{"compound": "rocksalt lanthanum arsenide(001) surface", "system": "15.3 Å film", "method": "WC", "remark": "doubtful: it includes the strain energy of another functional's geometry", "surface energy [J/m²]": 0.65}
{"compound": "Co2P (dicobalt phosphide)", "space_group": "Pnma", "system": "(010) slab, 3.5 Å film", "method": "DFT-PBEsol", "surface energy [J/m²]": 2.49}
{"compound": "RuCuAl4", "space_group": "I422", "system": "(100) surface, 8.9 Å film", "method": "MACE-MPA-0 (machine-learned potential)", "surface energy [J/m²]": 1.59}
{"compound": "W3Re(0001) surface", "space_group": "R-3m", "system": "5.4 Å film", "method": "PET-OMat-S (machine-learned potential)", "surface energy [J/m²]": 3.17}
{"compound": "B1 lead sulfide(110) surface", "system": "12.5 Å film", "method": "SevenNet-l3i5 (machine-learned potential)", "surface energy [J/m²]": 0.25}
{"compound": "TiCoSi(100) surface", "space_group": "Pnma", "system": "9.1 Å film", "method": "DFT-PBEsol", "surface energy [J/m²]": 2.94}
{"compound": "ilmenite-type ZnGeO3", "space_group": "R-3", "system": "(11-20) surface, 10.0 Å film", "method": "rigid-ion Morse (force field)", "surface energy [J/m²]": 1.89}
{"compound": "TiWSi4(110) surface", "space_group": "F222", "system": "4.1 Å film", "method": "DFT-PBE", "surface energy [J/m²]": 1.93}
{"compound": "Fe3Co2(0001) surface", "space_group": "R-3m", "system": "12.3 Å film", "method": "DFT-r2SCAN", "remark": "doubtful: it includes the strain energy of another functional's geometry", "surface energy [J/m²]": 2.91}
{"compound": "tetragonal germanium dioxide(101) surface", "system": "7.3 Å film", "method": "DFT-PBEsol", "surface energy [J/m²]": 1.62}
{"compound": "SrCo2As2(101) surface", "space_group": "I4/mmm", "system": "11.3 Å film", "method": "AM05", "surface energy [J/m²]": 1.11}
{"compound": "In3PAsSb(010) surface", "space_group": "Cm", "system": "8.7 Å film", "method": "SCAN", "remark": "doubtful: it includes the strain energy of another functional's geometry", "surface energy [J/m²]": 0.52}
{"compound": "L12 Au3Ag(111) surface", "system": "7.0 Å film", "method": "EAM (force field)", "surface energy [J/m²]": 0.94}
{"compound": "Pb2SeTe(11-20) surface", "space_group": "R-3m", "system": "6.7 Å film", "method": "PET-OMAD-S (machine-learned potential)", "surface energy [J/m²]": 0.55}
{"compound": "AlCu(11-20) surface", "space_group": "R-3m", "system": "8.3 Å film", "method": "PET-MAD-S 1.6 (machine-learned potential)", "surface energy [J/m²]": 1.39}
{"compound": "rutile (titanium dioxide)", "system": "(100) slab, 6.9 Å film", "method": "WC", "remark": "doubtful: it includes the strain energy of another functional's geometry", "surface energy [J/m²]": 0.92, "experimental value": "TiO2 (rutile, P42/mnm): mean surface energy 2.2 J/m² (calorimetry)"}
{"compound": "Ti2CN(110) surface", "space_group": "P4/mmm", "system": "10.7 Å film", "method": "PW91", "remark": "doubtful: it includes the strain energy of another functional's geometry", "surface energy [J/m²]": 1.50}
{"compound": "SnGeSb2Te5(010) surface", "space_group": "Cm", "system": "6.2 Å film", "method": "DFT (LDA)", "remark": "doubtful: it includes the strain energy of another functional's geometry", "surface energy [J/m²]": 0.26}
{"compound": "NbW2Mo(010) surface", "space_group": "Cmm2", "system": "6.7 Å film", "method": "CHGNet 0.3.0 (machine-learned potential)", "surface energy [J/m²]": 2.11}
{"compound": "CoAg2Cu(110) surface", "space_group": "P4mm", "system": "5.8 Å film", "method": "MACE-MPA-0 (machine-learned potential)", "surface energy [J/m²]": 1.01}
{"compound": "rammelsbergite (NiAs2)", "space_group": "Pnnm", "system": "(100) surface, 11.7 Å film", "method": "DFT-PBE", "surface energy [J/m²]": 1.19}
{"compound": "Nb2CN(001) surface", "space_group": "Pmmn", "system": "6.3 Å film", "method": "PET-OMAD-S (machine-learned potential)", "surface energy [J/m²]": 1.97}
{"compound": "CoNi(11-20) surface", "space_group": "P-6m2", "system": "7.3 Å film", "method": "DFT-PBEsol", "surface energy [J/m²]": 2.94}
{"compound": "face-centered cubic technetium(001) surface", "system": "7.7 Å film", "method": "DFT-PBE", "surface energy [J/m²]": 3.01}